Y$_{2}$VAsO$_{8}$ (I$\bar{4}$m2, #119) by HSE06 => energy of formation -2.88 eV/atom
Ba$_{2}$SnTeS$_{6}$ (Pmn2$_{1}$, #31) by mBEEF (remark: doubtful: it includes the strain energy of another functional's geometry) => energy of formation -1.07 eV/atom